Computed values

Task: estimate the rev-vdW-DF2//PBE0-D3(BJ) result for the gas-phase reaction CHCCHCHCCH → CHCCHCHCC + H (remark: not checked against measurements).
Answer: heat of reaction, ΔH, at 298 K 516.9 kJ mol⁻¹

Q: What does PBE0-D3(BJ)//ωB97X-D3(BJ) give for the oxidative addition [Ir(Me-amd)(CO)] + NH3 → [IrH(Me-amd)(NH2)(CO)] in the gas phase (Me-amd: N,N'-dimethylacetamidinate) (remark: the same calculation in ωB97M-V missed its lab check on transition metals' reaction enthalpies)?
A: The reaction enthalpy ΔH_r (298 K) is -128.4 kJ mol⁻¹.

Task: estimate the r2SCAN-D4//ωB97X-D3(BJ) result for the vapor-phase conversion of Si(OCH3)4 and BH3 into SiH(OCH3)3 and BH2OCH3 by exchange of ligands (remark: not checked against measurements).
Answer: reaction enthalpy ΔH_r (298 K) -35.4 kJ mol⁻¹

Q: What does ωB97M-V//PBE0-D3(BJ) give for the gas-phase reaction SiCl3N(CH3)2 → SiCl3NCH3 + CH3?
A: The heat of reaction, ΔH, at 298 K is 366.1 kJ mol⁻¹.

Q: What does CCSD(T)//PBE0-D3(BJ) give for the gas-phase reaction AlMe2Cl + NH3 → AlMe2(NH2) + HCl (remark: not checked against measurements)?
A: The ΔrH(298 K) is 69.6 kJ mol⁻¹.

Task: estimate the PBE0-D3(BJ) result for the gas-phase reaction Fe(acac)2 + H2O → Fe(OH)(acac) + Hacac (acac: acetylacetonato) (remark: not checked against measurements).
Answer: ΔrH(298 K) 101.3 kJ mol⁻¹ and entropy of reaction at 298 K and 1 bar 63 J/(mol K)

Task: estimate the ωB97M(2)//PBE0-D3(BJ) result for the gas-phase reaction Lu(NEt2)3 → LuH(NEt2)2 + EtN=CHMe (remark: not checked against measurements).
Answer: ΔrH(298 K) 178.5 kJ mol⁻¹

Q: What does ωB97M-V//ωB97X-D3(BJ) give for the vapor-phase conversion of CrO2Cl2 and BH3 into CrH(O)2Cl and BH2Cl by exchange of ligands (remark: not checked against measurements; a species has a lower, rearranged form)?
A: The reaction enthalpy ΔH_r (298 K) is -25.4 kJ mol⁻¹, the free enthalpy of reaction Δ_rG at 100 °C and 1 bar is -34.9 kJ mol⁻¹, the free enthalpy of reaction Δ_rG at 200 °C and 1 bar is -37.3 kJ mol⁻¹, the free enthalpy of reaction Δ_rG at 300 °C and 1 bar is -39.7 kJ mol⁻¹ and the free enthalpy of reaction Δ_rG at 400 °C and 1 bar is -42.1 kJ mol⁻¹.

Task: estimate the ωB97M-V//PBE0-D3(BJ) result for the gas-phase reaction SiH2(NMe2)2 → SiH(NMe2) + HNMe2 (remark: not checked against measurements).
Answer: ΔrH(298 K) 205.3 kJ mol⁻¹, reaction Gibbs energy, Δ_rG, at T = 298 K and p = 1 bar 156 kJ mol⁻¹, reaction Gibbs energy, Δ_rG, at T = 500 K and p = 1 bar 120 kJ mol⁻¹ and reaction Gibbs energy, Δ_rG, at T = 700 K and p = 1 bar 85 kJ mol⁻¹

Task: estimate the ωB97M(2)//PBE0-D3(BJ) result for the gas-phase reaction Al(CH3)2I → Al(CH2)I + CH4 (remark: not checked against measurements).
Answer: heat of reaction, ΔH, at 298 K 284.6 kJ mol⁻¹

Task: estimate the r2SCAN-D4//ωB97X-D3(BJ) result for the gas-phase ligand exchange MoO2F2 + BH3 → MoH(O)2F + BH2F (remark: not checked against measurements).
Answer: reaction enthalpy ΔH_r (298 K) -11.4 kJ mol⁻¹

Task: estimate the PBE0-D3(BJ) result for the gas-phase reaction GeH3(OMe) → GeH4 + HCHO (remark: not checked against measurements).
Answer: ΔrH(298 K) 109.8 kJ mol⁻¹ and entropy of reaction at 298 K and 1 bar 128 J/(mol K)

Task: estimate the ωB97M-V//ωB97X-D3(BJ) result for the vapor-phase conversion of Ta(CH3)3Cl2 and AlH3 into TaH(CH3)2Cl2 and AlH2(CH3) by exchange of ligands (remark: not checked against measurements).
Answer: reaction enthalpy ΔH_r (298 K) -7.8 kJ mol⁻¹, free enthalpy of reaction Δ_rG at 100 °C and 1 bar -20.0 kJ mol⁻¹, free enthalpy of reaction Δ_rG at 200 °C and 1 bar -23.3 kJ mol⁻¹, free enthalpy of reaction Δ_rG at 300 °C and 1 bar -26.5 kJ mol⁻¹ and free enthalpy of reaction Δ_rG at 400 °C and 1 bar -29.7 kJ mol⁻¹

Task: estimate the CCSD(T)//PBE0-D3(BJ) result for the gas-phase reaction TaF4(OEt) → TaF4(OH) + C2H4 (remark: not checked against measurements).
Answer: ΔrH(298 K) 71.0 kJ mol⁻¹

Q: What does optB88-vdW//PBE0-D3(BJ) give for the gas-phase reaction Al(CH3CH(CH3)O)Cl2 → AlCl2 + CH3CH(CH3)O (remark: not checked against measurements)?
A: The heat of reaction, ΔH, at 298 K is 446.0 kJ mol⁻¹.

Task: estimate the r2SCAN-D4//PBE0-D3(BJ) result for the gas-phase reaction BH3 + H2O → BH2(OH) + H2.
Answer: ΔrH(298 K) -140.7 kJ mol⁻¹

Task: estimate the PW6B95-D3(BJ)//ωB97X-D3(BJ) result for the gas-phase reaction HfF4 + HI → HfF3I + HF (remark: the same calculation in ωB97M-V missed its lab check on transition metals' reaction enthalpies).
Answer: reaction enthalpy ΔH_r (298 K) 36.7 kJ mol⁻¹

Q: What does PBE0-D3(BJ)//ωB97X-D3(BJ) give for the gas-phase silylation Ti(N(CH3)2)4 + Si2H6 → Ti(N(CH3)2)3(SiH3) + SiH3N(CH3)2 (remark: not checked against measurements)?
A: The reaction enthalpy ΔH_r (298 K) is 34.4 kJ mol⁻¹.

Task: estimate the ωB97M(2)//PBE0-D3(BJ) result for the gas-phase reaction GaCl2(NHiPr) → GaCl2(NH2) + propene (remark: not checked against measurements).
Answer: ΔrH(298 K) 71.6 kJ mol⁻¹

Task: estimate the ωB97M(2)//PBE0-D3(BJ) result for the gas-phase reaction InH2(nPr) → InH3 + propene (remark: not checked against measurements).
Answer: ΔrH(298 K) 92.6 kJ mol⁻¹

Q: What does RPBE//PBE0-D3(BJ) give for the gas-phase reaction P(CH3)3 → P(CH3)2 + CH3?
A: The heat of reaction, ΔH, at 298 K is 268.9 kJ mol⁻¹.

Task: estimate the rev-vdW-DF2//PBE0-D3(BJ) result for the gas-phase reaction Ti(CH3CH(CH3)O)4 → Ti(CH3CH(CH2)O)(CH3CH(CH3)O)2 + CH3CH(CH3)OH (remark: not checked against measurements).
Answer: heat of reaction, ΔH, at 298 K 215.6 kJ mol⁻¹

Task: estimate the PBE0-D3(BJ)//ωB97X-D3(BJ) result for the gas-phase reaction Mo(MeCp)(CO)2(NO) + Si(NH2)4 → Mo(NH2)(CO)2(NO) + Si(NH2)3(cyclo[C(CH3)CHCHCHCH]) (second reactant: a molecular model of an amino group; surface modeled: silicon nitride) (remark: not checked against measurements).
Answer: reaction enthalpy ΔH_r (298 K) 263.7 kJ mol⁻¹

Task: estimate the ωB97M(2)//PBE0-D3(BJ) result for the gas-phase reaction Pt(acac)2 + H2 → PtH(acac) + Hacac (acac: acetylacetonato) (remark: not checked against measurements).
Answer: ΔrH(298 K) 182.5 kJ mol⁻¹

Task: estimate the r2SCAN-D4//ωB97X-D3(BJ) result for the gas-phase reaction MoOF4 + cyclo[OSiH2OSiH2OSiH2] → MoO(OSiH2OSiH2OSiH2F)F3 (second reactant: a molecular model of a siloxane ring of three Si; surface modeled: silica) (remark: not checked against measurements; the new group bends back onto the metal, which a surface may not allow).
Answer: reaction enthalpy ΔH_r (298 K) -82.6 kJ mol⁻¹

Task: estimate the CCSD(T)//ωB97X-D3(BJ) result for the bimolecular gas-phase insertion step SiH2 + SiCl4 → SiH2ClSiCl3.
Answer: reaction enthalpy ΔH_r (298 K) -220.7 kJ mol⁻¹

Q: What does PBE0-D3(BJ) give for the gas-phase reaction Al(N(CH3)2)2(acac) → Al(N(CH3)2)2(CH3) + CH3C(O)CHCO (acac: acetylacetonate) (remark: not checked against measurements)?
A: The heat of reaction, ΔH, at 298 K is 336.9 kJ mol⁻¹ and the entropy of reaction at 298 K and 1 bar is 223 J/(mol K).

Task: estimate the ωB97M-V//ωB97X-D3(BJ) result for the gas-phase reaction GaF3 + HCl → GaClF2 + HF.
Answer: reaction enthalpy ΔH_r (298 K) -33.1 kJ mol⁻¹, free enthalpy of reaction Δ_rG at 100 °C and 1 bar -35.6 kJ mol⁻¹, free enthalpy of reaction Δ_rG at 200 °C and 1 bar -36.3 kJ mol⁻¹, free enthalpy of reaction Δ_rG at 300 °C and 1 bar -37.1 kJ mol⁻¹ and free enthalpy of reaction Δ_rG at 400 °C and 1 bar -37.8 kJ mol⁻¹

Task: estimate the PBE0-D3(BJ)//ωB97X-D3(BJ) result for the gas-phase reaction Si(CH3)3(NHSi(CH3)3) + cyclo[NHSiH2NHSiH2] → Si(CH3)3(NHSiH2NHSiH2NHSi(CH3)3) (second reactant: a molecular model of a silazane ring of two Si; surface modeled: silicon nitride) (remark: not checked against measurements; a structure keeps a stray imaginary mode).
Answer: reaction enthalpy ΔH_r (298 K) -111.9 kJ mol⁻¹

Q: What does CCSD(T)//ωB97X-D3(BJ) give for the bimolecular gas-phase abstraction step Cl + SiH2Cl2 → SiHCl2 + HCl?
A: The reaction enthalpy ΔH_r (298 K) is -41.3 kJ mol⁻¹.

Q: What does r2SCAN-D4//ωB97X-D3(BJ) give for the gas-phase reaction SnCl2 + N2H4 → Sn(NH2NH)Cl + HCl?
A: The reaction enthalpy ΔH_r (298 K) is 71.7 kJ mol⁻¹.

Q: What does CCSD(T)//PBE0-D3(BJ) give for the gas-phase reaction CH3CH(CH3)NCHCHO → CH3CHNCHCHO + CH3?
A: The heat of reaction, ΔH, at 298 K is 297.7 kJ mol⁻¹.